DFT results

compound & space group & system & functional & result \\
\hline
Zr$_4$SnPN$_2$ & P-6m2, #187 & - & r2SCAN meta-GGA & density of states within about 0.4 eV of the Fermi energy 0.374 states/eV per atom \\
TiAu2 & I4/mmm & - & DFT-LDA & density of states within about 0.4 eV of the Fermi energy 0.796 states/eV per atom; maximum atom-resolved spin moment 0.000 μ_B \\
MoN & P63/mmc & Na substituting for Mo (site 1 of 2), 2.78% Na & r²SCAN+SOC & density of states within about 0.4 eV of the Fermi energy 0.379 states/eV per atom \\
Sc2AlSi2 & C2/m & Ga substituting for Si, 1 in 12 & DFT (PBEsol) & density of states within about 0.4 eV of the Fermi energy 0.500 states/eV per atom \\
LaIrAl & Pnma, #62 & neutral missing Al atom, 24-atom cell & r2SCAN meta-GGA & density of states within about 0.4 eV of the Fermi energy 0.591 states/eV per atom \\
Co$_2$Cu$_5$ & R-3m, #166 & - & DFT-LDA & density of states within about 0.4 eV of the Fermi energy 0.576 states/eV per atom; spin polarisation in the vicinity of the Fermi level -38.80 %; maximum atom-resolved spin moment 1.537 μ_B \\
indium metal & I4/mmm, #139 & Ni on a lattice site, 1 in 32 & DFT (PBEsol) & density of states within about 0.4 eV of the Fermi energy 0.457 states/eV per atom \\
Ti4VCrN6 & C2/m & neutral N interstitial, 24-atom cell & DFT (PBEsol) & density of states within about 0.4 eV of the Fermi energy 0.452 states/eV per atom; total magnetic moment per cell 0.000 μ_B; maximum atom-resolved spin moment 0.000 μ_B \\